Computed values

In-Ga-Zn oxide (amorphous, 2:3:1 metal atomic ratio), O atom (bonded to 3 Ga; 3.46 Å from the defect) at an O vacancy holding one H (charge +1; as H on metal; the missing O was bonded to 2 In and 1 Ga; nearest metals Ga at 1.7 Å, In at 2.1 Å, In at 3.3 Å, In at 3.5 Å and Ga at 3.6 Å) / r2SCAN (remark: such values missed their lab check; a learned potential made the glass) / ¹⁷O quadrupolar coupling constant C_Q 5.57 MHz / η (EFG) 0.17